Compound  Case  Functional  Remark  on-site magnetic moment of Cu in the +2 charge state, integrated over the PAW sphere [μB]  on-site magnetic moment of Cu in the -2 charge state, integrated over the PAW sphere [μB]  on-site magnetic moment of Cu in the -3 charge state, integrated over the PAW sphere [μB]
LiNbO3-type lithium tantalate  Cu at the Ta position  r2SCAN meta-GGA  the spin is unsure  0.94  0.99  0.69